{"formula": "Sn3CGe2", "sg": "I-4m2", "xc": "PET-OMAD-S (machine-learned potential)", "remark": "without LO-TO splitting", "highest Γ-point phonon frequency [1/cm]": 454}